Simulation summary

formula, space group, system, method, computed band gap [eV]
triclinic C3Hf2Zr2(001) surface, P-1, d_slab = 11.2 Å, r²SCAN, 0.00
tetragonal AgBa2O6Sb(100) surface, I4/m, d_slab = 5.6 Å, r²SCAN, 0.30